Simulation summary

1. double perovskite Ba₂MgUO₆: r²SCAN+U density 7.11 g/cm³, energy above competing phases -15 meV/atom
2. Mn3 Na1 O6 (Cmcm): r2SCAN meta-GGA density 3.86 g/cm³, cohesive energy 4.83 eV/atom
3. B5 Nb4 Ta1 (Cmcm): DFT (PBE) density 8.80 g/cm³, energy above competing phases -1 meV/atom, cohesive energy 7.54 eV/atom, states at Fermi level 0.25 per eV per atom
4. Cu1 O6 Pa2 (Cmce): r2SCAN meta-GGA density 9.32 g/cm³, energy above competing phases 8 meV/atom, cohesive energy 6.90 eV/atom
5. A15 triniobium aluminide (Pm3̄n): DFT (PBE) density 7.24 g/cm³, cohesive energy 6.28 eV/atom, states at Fermi level 1.75 per eV per atom [expt.: density = 7.3 g/cm³ (A15)]
6. Al3 Hf1 Ta1 Zr2 (P6̄m2): r2SCAN meta-GGA density 7.96 g/cm³, energy above competing phases 63 meV/atom, cohesive energy 5.61 eV/atom, states at Fermi level 0.59 per eV per atom
7. Ba2La2Cu4O9 (P4mm): r2SCAN meta-GGA density 6.59 g/cm³, energy above competing phases 38 meV/atom, cohesive energy 5.24 eV/atom, states at Fermi level 0.11 per eV per atom
8. Cs2HgO2 (I4/mmm): r2SCAN meta-GGA density 5.83 g/cm³, energy above competing phases -238 meV/atom, cohesive energy 2.66 eV/atom
9. As1 Pt1 Sb1 (Pmn2₁): r²SCAN+rVV10 density 10.33 g/cm³, energy above competing phases 55 meV/atom, cohesive energy 4.50 eV/atom, states at Fermi level 0.13 per eV per atom
10. Cu1 Ga1 Th1 (I4₁md): DFT (PBEsol) density 9.85 g/cm³, states at Fermi level 1.14 per eV per atom
11. Hg1 Se4 Sn1 Tl2 (I4̄2m): r²SCAN+rVV10 density 7.76 g/cm³, energy above competing phases -14 meV/atom, cohesive energy 2.90 eV/atom [expt.: density = 7.7871 g/cm³ (tetragonal, X-ray density)]
12. Cr1 P1 Sr1 (P4/nmm): r2SCAN meta-GGA density 4.34 g/cm³, cohesive energy 3.68 eV/atom, states at Fermi level 0.048 per eV per atom
13. C4 N4 O2 S2 (P1̄): r²SCAN+D4 density 1.94 g/cm³, energy above competing phases 374 meV/atom
14. Bi1 Cl6 Tl3 (P2₁/c): r²SCAN+rVV10 density 5.54 g/cm³, energy above competing phases 29 meV/atom, cohesive energy 2.98 eV/atom
15. B2 F2 Ge1 O3 (C2/m): r²SCAN+D4 density 3.14 g/cm³
16. Lu1 Na1 Sn1 (Pnma): r2SCAN meta-GGA density 5.92 g/cm³, energy above competing phases 111 meV/atom, cohesive energy 3.29 eV/atom